Calculated properties

Calculations on the reaction Rh(CH2CHCH2)3(g) + 18 N2O(g) → Rh(s) + 9 CO2(g) + 15/2 H2(g) + 18 N2(g) with optB88-vdW//rev-vdW-DF2 (remark: this method missed its lab check, putting depositions too far uphill) yield an electronic reaction energy of -42.97 eV, a reaction free energy with each gas at 1 bar (200 °C) of -55.17 eV, a reaction free energy with each gas at 1 bar (300 °C) of -57.27 eV and a reaction free energy with each gas at 1 bar (400 °C) of -59.43 eV.
Calculations on the reaction Ru(CH2CHCHCH2)(PhEt)(g) + 8 CH3OH(g) → Ru(s) + 8 CO(g) + 12 CH4(g) (PhEt: ethylbenzene) with optB88-vdW//rev-vdW-DF2 (remark: this method missed its lab check, putting depositions too far uphill) yield an electronic reaction energy of -1.18 eV, a reaction free energy with each gas at 1 bar (200 °C) of -9.69 eV, a reaction free energy with each gas at 1 bar (300 °C) of -11.21 eV and a reaction free energy with each gas at 1 bar (400 °C) of -12.71 eV.
With rev-vdW-DF2, we obtain for the reaction MoCp(CO)2(NO)(g) + 2 O3(g) → Mo(s) + 3 CO2(g) + HCN(g) + 3 CO(g) + 2 H2(g) (remark: this method missed its lab check, putting depositions too far uphill) an electronic reaction energy of -11.54 eV, a reaction free energy with each gas at 1 bar (200 °C) of -16.02 eV, a reaction free energy with each gas at 1 bar (300 °C) of -16.85 eV and a reaction free energy with each gas at 1 bar (400 °C) of -17.67 eV.
Calculations on the reaction Ir(Me-amd)(CO)2(g) → Ir(s) + CH3CHNCH3(g) + HCN(g) + 2 CO(g) + 1/2 H2(g) (Me-amd: N,N'-dimethylacetamidinate) with rev-vdW-DF2 (remark: this method missed its lab check, putting depositions too far uphill) yield an electronic reaction energy of 3.08 eV, a reaction free energy with each gas at 1 bar (200 °C) of 0.36 eV, a reaction free energy with each gas at 1 bar (300 °C) of -0.13 eV and a reaction free energy with each gas at 1 bar (400 °C) of -0.62 eV.